r2SCAN+rVV10 gives rhombohedral Sb(0001) grown on orthorhombic SiSe2(100) a shortest distance across of 3.64 Å and an interface dipole of 0.16 eV.